[HSE06 hybrid DFT] Sn3Pb3Si4Ge2 [Cm]: energy of mixing from Sn3Si2Ge and Pb3Si2Ge in the Imm2 structure = 9.432 meV/atom